Q: What does r2SCAN+rVV10 give for the reaction Si-CH3 + NH3 → Si-NH2 + CH4 of one molecule with one Si-CH3 bond in porous methylated silica glass (SiCOH) containing two CH3 groups per three Si (modeled by Si<sub>27</sub>C<sub>18</sub>O<sub>45</sub>H<sub>54</sub>) (one bond chosen as representative, 1.84 Å long, coordination 3 O + 1 C at the attacked Si and 3 H + 1 Si at the leaving C, angles to the bond at that C 111°, 111°, 112°) (remark: not checked against measurements; the glass is a bond-switching model)?
A: The energy of the molecule beside the bond before it reacts (relative to the free gas and the empty glass) is -0.28 eV.

Q: What does r2SCAN+rVV10 give for the reaction Si-H + H2 → Si-H + H2 of one molecule with one Si-H bond in amorphous SiC:H dielectric whose H atomic fraction is 42% (represented by Si<sub>40</sub>C<sub>44</sub>H<sub>60</sub>) (at one Si–H bond of length 1.5 Å chosen for an energetically low product, with nearest neighbours 1 H and 3 C for the attacked atom and 1 Si for the leaving atom) (remark: not checked against measurements; the glass is a bond-switching model)?
A: The energy of the molecule beside the bond before it reacts (relative to the free gas and the empty glass) is -0.08 eV.

Task: estimate the rev-vdW-DF2 on r2SCAN+rVV10 geometries result for the reaction Si-H + NH3 → Si-NH2 + H2 of one molecule with one Si-H bond in hydrogenated amorphous silicon carbonitride (SiCN:H) with 39% H (modelled as Si36N22C28H54) (at one 1.5 Å bond picked for a low transition state, with the attacked Si bonded to 2 H, 1 N and 1 C, and the leaving H to 1 Si) (remark: not checked against measurements; the glass is a bond-switching model).
Answer: energy of the molecule beside the bond before it reacts (relative to the free gas and the empty glass) -0.38 eV

Q: What does r2SCAN on r2SCAN+rVV10 geometries give for the reaction B-O + HCl → B-Cl + H-O of one molecule with one B-O bond in borophosphosilicate glass with a 3:2:14 molar ratio of boron to phosphorus to silicon (model composition Si<sub>28</sub>B<sub>6</sub>P<sub>4</sub>O<sub>75</sub>) (at one 1.37 Å bond chosen for a low-energy saddle point, where the B under attack has 3 O neighbours and the leaving O has 1 B and 1 Si, its other bond lying at 127° to this one) (remark: not checked against measurements; the glass is a bond-switching model)?
A: The energy of the molecule beside the bond before it reacts (relative to the free gas and the empty glass) is 0.03 eV.

Task: estimate the PBE0-D3(BJ) on r2SCAN+rVV10 geometries result for the reaction Si-N + H2 → Si-H + H-N of one molecule with one Si-N bond in Si<sub>28</sub>B<sub>24</sub>N<sub>54</sub>C<sub>8</sub>H<sub>10</sub> model of amorphous SiBCN with 8 at.% hydrogen (at one 1.9 Å bond picked for a low product, with the attacked Si bonded to 3 N and 1 C, and the leaving N to 1 B and 2 Si at angles of 103° and 154° to the bond) (remark: not checked against measurements; the glass is a bond-switching model; other bonds change too; this glass's gap and easiest reactions may be those of defects).
Answer: energy of the molecule beside the bond before it reacts (relative to the free gas and the empty glass) 1.33 eV

Task: estimate the rev-vdW-DF2 on r2SCAN+rVV10 geometries result for the reaction Si-CH3 + NH3 → Si-NH2 + CH4 of one molecule with one Si-CH3 bond in Si<sub>30</sub>C<sub>10</sub>O<sub>55</sub>H<sub>30</sub> supercell representing OSG (SiCOH) with 1 terminal methyl per 3 Si (one bond selected for low E<sub>TS</sub>, r = 1.84 Å, θ(Si–C–X) = 107°/113°/114°, nearest neighbors of attacked Si: 3 O and 1 C, of leaving C: 3 H and 1 Si) (remark: not checked against measurements; the glass is a bond-switching model).
Answer: energy of the molecule beside the bond before it reacts (relative to the free gas and the empty glass) -0.04 eV

Task: estimate the rev-vdW-DF2 on r2SCAN+rVV10 geometries result for the reaction Si-C + NH3 → Si-NH2 + H-C of one molecule with one Si-C bond in Si<sub>40</sub>O<sub>40</sub>N<sub>18</sub>C<sub>10</sub>H<sub>14</sub> model of amorphous SiOCN with 11 at.% hydrogen (one bond chosen as representative, 1.84 Å long, coordination 1 O + 3 C at the attacked Si and 2 H + 2 Si at the leaving C, angles to the bond at that C 105°, 109°, 114°) (remark: not checked against measurements; the glass is a bond-switching model; other bonds change too).
Answer: energy of the molecule beside the bond before it reacts (relative to the free gas and the empty glass) -0.60 eV

Task: estimate the rev-vdW-DF2 on r2SCAN+rVV10 geometries result for the reaction P-O + HF → P-F + H-O of one molecule with one P-O bond in amorphous phosphosilicate with a 1:8 phosphorus-to-silicon atom ratio (represented by Si<sub>32</sub>P<sub>4</sub>O<sub>74</sub>) (at a representative 1.56 Å P–O bond, attacked P coordinated by 4 O, leaving O by 1 P and 1 Si, P–O–Si angle 143°) (remark: not checked against measurements; the glass is a bond-switching model).
Answer: energy of the molecule beside the bond before it reacts (relative to the free gas and the empty glass) -0.54 eV